crystal	system	functional	remark	passivation reaction energy (negative if exothermic) exchanging atoms with trigonal Se and N2 molecules (Fermi level at mid-gap of Al0.25Ga0.75N) [eV]
Se_N at an interfacial N dangling bond with Ga2Al back-bonds in Si3N4 on the polar faces of Al0.25Ga0.75N	at a depth of 1.1 Å in Al0.25Ga0.75N, measured from interface 2 between its N face (000-1) and Si3N4	HSE06	one site in one model; includes a wider rearrangement of the stack; not checked against measurements	-2.66